| Crystal | Space group | Case | Functional | Result |
|---|---|---|---|---|
| orthorhombic VMnAl<sub>2</sub>B<sub>2</sub> | Amm2, No. 38 | - | LDA | density of states within about 0.2 eV of the Fermi energy 0.400 states/eV per atom; spin polarisation in the vicinity of the Fermi level 24.81 %; maximum local spin moment 1.088 Bohr magnetons |
| ZrNbTi2Si4 | Cmmm | - | LDA | density of states within about 0.2 eV of the Fermi energy 0.577 states/eV per atom |
| cubic AuAgIn | F-43m, No. 216 | - | r2SCAN | density of states within about 0.2 eV of the Fermi energy 0.374 states/eV per atom |
| hexagonal MnV | P-6m2, No. 187 | - | PBE | density of states within about 0.2 eV of the Fermi energy 1.650 states/eV per atom; ⟨v<sub>F</sub>⟩ 2.687 10⁵ m/s; spin polarisation in the vicinity of the Fermi level -7.66 %; maximum local spin moment 1.344 Bohr magnetons |
| Nb4CN3 | R-3m | - | PBEsol | density of states within about 0.2 eV of the Fermi energy 0.418 states/eV per atom |
| cubic Fe<sub>3</sub>Sn | Fm-3m, No. 225 | - | PBEsol | density of states within about 0.2 eV of the Fermi energy 0.853 states/eV per atom; ⟨v<sub>F</sub>⟩ 3.306 10⁵ m/s; spin polarisation in the vicinity of the Fermi level -34.06 %; Voigt–Reuss–Hill shear modulus 49.90 GPa; E<sub>VRH</sub> 136.5 GPa; elastic stiffness c11 189.7 GPa |
| Ti4Al2CN | P-3m1 | -1.5% biaxial strain in the (0001) plane | PBEsol | density of states within about 0.2 eV of the Fermi energy 0.426 states/eV per atom; E<sub>strain</sub> 6.074 meV per atom; average in-plane normal stress (+ tensile, − compressive) -5.119 GPa |
| tetragonal CaPd<sub>2</sub>As<sub>2</sub> | I4/mmm, No. 139 | - | PBEsol | density of states within about 0.2 eV of the Fermi energy 0.384 states/eV per atom |